Calculated properties

Formula; Space group; Theory; Result
ScTi₂TaN₄; No. 10; r²SCAN; "mean Bader basin volume (Sc) 8.2 Å³; mean Bader basin volume (Ti) 8.0 Å³; mean Bader basin volume (Ta) 10.8 Å³; mean Bader basin volume (N) 11.6 Å³"
VMnFeRu; F-43m; r²SCAN; states at the Fermi level 0.93 per eV per atom
Na3BO3; P21/c; r²SCAN; "elastic constant (C44) 28.1 GPa; elastic constant (C55) 30.3 GPa; elastic constant (C66) 24.3 GPa; elastic constant (C15) -4.5 GPa; elastic constant (C25) 10.2 GPa; elastic constant (C35) -5.3 GPa"
Y₃GaOS; No. 11; r²SCAN; "quadrupole coupling size (O) 0.270 MHz; highest NQR line (O) 0.080 MHz; field gradient Vzz (S) 0.98 ×10²¹ V/m²; field gradient's asymmetry (S) 0.55; quadrupole coupling size (S) 1.65 MHz; highest NQR line (S) 0.863 MHz"
Rb₂RhBr₂Cl₄; No. 139; r²SCAN+rVV10; "absorption of a small sphere in water (400 to 700 nm) 4.8 μm²/μm³; absorption of a small sphere in water (700 to 1350 nm) 1.4 μm²/μm³"
Sr2IrGa7; P-4m2; r²SCAN; "field gradient Vzz (Sr) -1.99 ×10²¹ V/m²; field gradient's asymmetry (Sr) 0.46; quadrupole coupling size (Sr) 14.7 MHz; highest NQR line (Sr) 2.41 MHz"
In₂Se₅; No. 87; HSE; "theoretical least direct gap 2.15 eV; theoretical band gap with spin-orbit coupling 1.93 eV"
Pd₂RhTe₂; No. 72; r²SCAN; "states at the Fermi level per eV per atom of its element (Pd 4d) 0.26; states at the Fermi level per eV per atom of its element (Rh 4d) 0.37; states at the Fermi level per eV per atom of its element (Te 5s) 0.021; states at the Fermi level per eV per atom of its element (Te 5p) 0.30"